Calculated properties

formula & space group & case & method & remark & result & observed \\
\hline
cubic palladium diselenide & - & - & PBE & - & DOS near E$_F$ (about ±0.4 eV) 0.573 states/eV per atom & - \\
orthorhombic Mg$_2$Zn$_3$O$_5$ & Imm2, #44 & N on the O site (site 3 of 3), N doping level: 10% & PBEsol+D3 & doubtful & total spin magnetic moment of the cell 1 Bohr magnetons; largest local spin magnetic moment μ$_{spin}$ 0.652 Bohr magnetons & - \\
fcc silver & - & - & TPSS & - & DOS near E$_F$ (about ±0.4 eV) 0.266 states/eV per atom & - \\
rutile ruthenium dioxide & - & (100) slab, 11.2 Å thick film & PBEsol & - & WF 5.69 eV & RuO2 (P42/mnm): work function 4.9 eV \\
TaVN2 & Imm2 & (100) surface, 7.2 Å film & PBE & - & WF 4.27 eV & - \\
tetragonal CuAgGa$_2$Se$_4$ & I-4, #82 & - & r2SCAN0 & - & theoretical VBM–CBM gap 2.20 eV & - \\
orthorhombic Pb$_5$S$_3$Se$_2$ & Immm, #71 & (010) slab, 6.1 Å thick film & PBEsol & - & conduction band minimum below the vacuum level 3.05 eV & - \\
orthorhombic VW$_2$Si$_6$ & Immm, #71 & (001) slab, 14.3 Å thick film & r2SCAN & - & DOS near E$_F$ (about ±0.2 eV) 0.448 states/eV per atom & - \\
A15 niobium-germanium & Pm-3n, #223 & neutral vacancy on the Nb sublattice, calculated in a cell of 32 atoms & PBE & doubtful: the average over energy may be far from the value at the Fermi level itself, and can even change the other way & DOS near E$_F$ (about ±0.4 eV) 0.925 states/eV per atom & - \\
orthorhombic In$_3$P$_2$As & Imm2, #44 & (010) slab, 18.9 Å thick film & r2SCAN & - & valence band maximum below the vacuum level 5.24 eV & - \\
hexagonal PbHCl & P6$_3$/mmc, #194 & (11-20) slab, 3.9 Å thick film & r2SCAN & - & valence band maximum below the vacuum level 5.10 eV & - \\
monoclinic MnFeB$_8$ & P2/m, #10 & (110) slab, 7.5 Å thick film & LDA & - & magnetization M 0.04 μB/atom & - \\